Calculated properties

Formula & Symmetry & Theory & Result \\
\hline
Hf$_4$GePN$_2$ & P$\bar{6}$m2 & DFT-r2SCAN & hyperbolic bandwidth 0.00 eV; average interband ε₂ between 800 and 2500 nm 36 \\
La6CSe3S2 & C2/m & r²SCAN+rVV10 & cell volume per atom 26.0 A^3/atom \\
Y$_5$Co$_2$Ag$_2$ & P$\bar{1}$ & DFT-r2SCAN & shortest Co–Co distance 2.17 Å; closest Y–Co contact distance 2.87 Å; closest Y–Ag contact distance 2.97 Å \\
CsFeF4 & Pmma & r²SCAN+U & Pugh's ratio B/G 1.81; longitudinal acoustic velocity 4.40 km/s; sound velocity v$_T$ (shear mode) 2.48 km/s; Debye-averaged speed of sound 2.76 km/s; Debye temperature θ$_D$ 321 K; minimal lattice thermal conductivity (k$_{min}$) 0.80 W/mK \\
Ba$_3$BiAs & Cmmm & DFT-HSE06 & theoretical smallest valence-to-conduction band separation at the same k-point 0.12 eV; theoretical band gap with SOC 0.00 eV \\
KAg$_2$SnCl$_8$ & P$\bar{1}$ & r²SCAN+rVV10 & closest Ag–Cl contact distance 2.41 Å; closest Sn–Cl contact distance 2.43 Å; closest K–Cl contact distance 3.07 Å \\
LaMgCu2Si2 & P-3m1 & DFT-r2SCAN & cell volume per atom 17.8 A^3/atom \\
Mg$_3$InSe$_4$ & P$\bar{4}$3m & r²SCAN+rVV10 & ε$_2$^inter(3 eV) 0.46; ε$_2$^inter(5 eV) 4.1 \\
Li2PdRh2O6 & C2/m & DFT-r2SCAN & cell volume per atom 10.3 A^3/atom \\
CaYNi$_2$As$_2$ & P$\bar{3}$m1 & DFT-r2SCAN & theoretical band-gap energy 0.00 eV \\
Ta$_5$VW$_6$ & Immm & DFT-r2SCAN & 5d orbital population per Ta atom (occupied states) 4.0; centre of gravity of the occupied Ta 5d states with respect to the Fermi energy -2.17 eV; 3d orbital population per V atom (occupied states) 3.8; centre of gravity of the occupied V 3d states with respect to the Fermi energy -1.41 eV; 5d orbital population per W atom (occupied states) 5.0; centre of gravity of the occupied W 5d states with respect to the Fermi energy -2.05 eV \\
lutetium tetraboride & P4/mbm & DFT-r2SCAN & elastic stiffness C11 472 GPa; elastic stiffness C12 90.8 GPa; elastic stiffness C13 27.1 GPa; elastic stiffness C33 455 GPa; elastic stiffness C44 87.9 GPa; elastic stiffness C66 120 GPa \\